With r2SCAN, we obtain for monoclinic MgCd$_4$HgSe$_6$ (#8) a mean electron effective mass of 0.10 electron masses.
Calculations on 3R-MoS2 (R3m) with rSCAN (remark: doubtful) yield a mean electron effective mass of 0.67 electron masses. Measurements on MoS2 (P63/mmc) find an electron mass of 0.85 m_e (approximate, electron-doped surface layer, density of order 1e13 cm-2, ARPES).
Calculations on hexagonal MoTe$_2$ with LDA yield a mean electron effective mass of 0.43 electron masses.
Calculations on rhombohedral LaNbN$_2$Cl$_2$ (#160) with LDA yield a mean electron effective mass of 1.55 electron masses.
Calculations on monoclinic Pb$_3$Cd$_3$Se$_2$STe$_3$ (#8) with PBE (remark: doubtful: the gap is so narrow that the bands may be inverted) yield a mean electron effective mass of 0.18 electron masses.
With r2SCAN+D4, we obtain for an atomically thin sheet of monoclinic Bi$_3$SbTe$_6$ (#8) (1 ML) a mean electron effective mass of 0.11 electron masses.
Calculations on cubic Ti$_4$PdPt$_3$Si$_4$ (#215) with rSCAN yield a mean electron effective mass of 0.54 electron masses.
With LDA, we obtain for an atomically thin sheet of monoclinic Zr$_2$SSe$_3$ (#8) (2-layer-thick film) a mean electron effective mass of 0.39 electron masses.
Calculations on monoclinic Bi$_2$Sb$_4$Te$_9$ (#8) with r2SCAN+D3(BJ) yield a mean electron effective mass of 0.12 electron masses.
With r2SCAN, we obtain for trigonal Cd$_{12}$S$_9$Te$_2$Se (#157) a mean electron effective mass of 0.13 electron masses.
With LDA, we obtain for MgZnCl4 (Pc) a mean electron effective mass of 0.38 electron masses.
Calculations on orthorhombic SnWO$_5$ (#26) with PBEsol yield a mean electron effective mass of 1.28 electron masses.
Calculations on BaSrZrTiO6 (F-43m) with PBE yield a mean electron effective mass of 0.62 electron masses.
With WC, we obtain for monoclinic Bi$_4$PO$_4$Cl (#12) a mean electron effective mass of 0.18 electron masses.
Calculations on monoclinic InGa$_3$Se$_4$ (#11) with PBE+D3(BJ) yield a mean electron effective mass of 0.10 electron masses.
Calculations on Sc4AlGaN6 (Cm) with PBEsol yield a mean electron effective mass of 0.50 electron masses.